Calculated properties

W(CH2)(CH3)(ads) on W(110) by rev-vdW-DF2 -> minimum W-W bond length between adsorbate and surface 2.48 angstrom, nearest-neighbour C_ads–W_surf distance 2.22 angstrom, nearest-neighbour H_ads–W_surf distance 2.04 angstrom, longest W-C bond length in the adsorbate 2.21 angstrom, longest C-H bond length in the adsorbate 1.20 angstrom